TaBr5 adsorbed on Si-terminated TaSi2(10-12) precovered with 13.8 H per nm², 1.53 nm² cell by rev-vdW-DF2 (remark: it may split as it lands) -> maximum Ta-Br bond length within the adsorbate 2.50 Å